Computed values

| Crystal | Space group | Method | net spin moment [μB/atom] |
|---|---|---|---|
| Sr2Rh4NiP3 | P-4m2 | r2SCAN | 0.08 |
| Y2TiIrSi2 | P-4m2 | vdW-DF-cx | 0.15 |